First-principles data

## LiScCoF6 (space group P42nm)
PBE+U results
magnetization M: 0.33 Bohr magnetons per atom

## Ru2Si (space group P6_3/mmc, no. 194), under 3 GPa
PBE results
magnetization M: 0.16 Bohr magnetons per atom

## LiCdCoF6 (space group P-31c, no. 163), FM state
PBE results
magnetization M: 0.44 Bohr magnetons per atom

## K2MnS2 (space group Ibam), on the lattice of Rb2MnS2
PBEsol results
magnetization M: 1.00 Bohr magnetons per atom

## MnFeAlSb (space group P21), -3% uniaxial strain along [001]
PBE results
magnetization M: 0.81 Bohr magnetons per atom

## MgCo6As3P (space group P-6m2, no. 187)
PBE results
magnetization M: 0.00 Bohr magnetons per atom

## CrCoTe2 (space group P-3m1, no. 164)
PBE results
magnetization M: 1.19 Bohr magnetons per atom

## cesium cobalt trichloride (space group P6_3/mmc, no. 194)
LDA results
magnetization M: 0.60 Bohr magnetons per atom

## CaCoSO (space group Cmcm)
PBE results
magnetization M: 0.67 Bohr magnetons per atom

## iron (space group I4/mmm, no. 139)
WC results
magnetization M: 0.00 Bohr magnetons per atom
observed: Fe (bct, I4/mmm): saturation moment per atom 2.2 μB (40 K, 0.8 nm film on MgO(001), Au capped, polarised neutron reflection)

## Rb2VOF4 (space group Cmcm, no. 63)
r2SCAN results
magnetization M: 0.12 Bohr magnetons per atom

## GdYSi4 (space group I-4m2, no. 119)
WC results
magnetization M: 1.13 Bohr magnetons per atom

## Ba2TiRuO6 (space group P4/mmm), -1% biaxial strain in the (001) plane
LDA results
remark: doubtful
magnetization M: 0.00 Bohr magnetons per atom

## Mn2PtNi5 (space group Pmmm, no. 47), +2% uniaxial deformation along [100], cell otherwise fixed
WC results
magnetization M: 1.13 Bohr magnetons per atom

## Sr2CuSbO6 (space group Fm-3m, no. 225)
r2SCAN results
magnetization M: 0.00 Bohr magnetons per atom

## PrBi2O4I (space group P4/mmm, no. 123), uniaxial strain ε = +1% along [100]
HSE06 results
magnetization M: 0.25 Bohr magnetons per atom

## SrEuAl8 (space group Cmmm, no. 65), -3% (001) biaxial strain
PBE results
magnetization M: 0.69 Bohr magnetons per atom

## Fe7Co4Ni3 (space group P4/mmm, no. 123), uniaxial strain ε = -2.25% along [001]
WC results
magnetization M: 2.00 Bohr magnetons per atom

## barium manganite (space group P6_3mc, no. 186), -0.75% (0001) biaxial strain
WC results
magnetization M: 0.60 Bohr magnetons per atom

## K2SrV2O7 (space group I4/mmm)
r2SCAN results
magnetization M: 0.00 Bohr magnetons per atom

## VZrSe4, atomically thin sheet, biaxially strained in plane by +1.2%
LDA results
magnetization M: 0.18 Bohr magnetons per atom

## Gd2Cu4Ge3Si (space group P4mm, no. 99)
PBE+U results
magnetization M: 0.00 Bohr magnetons per atom

## ThNi5 (space group P6/mmm), +1.5% biaxial strain in the (0001) plane
LDA results
magnetization M: 0.07 Bohr magnetons per atom

## MnCoAgSn (space group F-43m, no. 216)
SCAN results
magnetization M: 1.48 Bohr magnetons per atom